First-principles data

Task: estimate the EAM (force field) result for the cubic NiAl(001) surface (P213) (t_film = 9.3 Å).
Answer: specific surface energy 1.82 J/m²